Computed values

r2SCAN+rVV10//rev-vdW-DF2 run on splitting of surface-bound NiN into adsorbed nickel and nitrogen atoms on Al-terminated Ni2Al3(10-11) (remark: this method puts whole depositions too far uphill) finished: reaction energy E_rxn, non-interacting separate adsorbates = -1.83 eV
PBEsol on rescaled r2SCAN geometries run on Ti5Si3 (P63/mcm), interstitial N, under 1 bar of N2, if no compound forms (remark: not checked against measurements; beyond the dilute limit, so only a formal value) finished: base-10 logarithm of the solid solubility of nitrogen at 100 °C in atoms per matrix atom = 49.7, base-10 logarithm of the solid solubility of nitrogen at 400 °C in atoms per matrix atom = 25.2, base-10 logarithm of the solid solubility of nitrogen at 800 °C in atoms per matrix atom = 13.9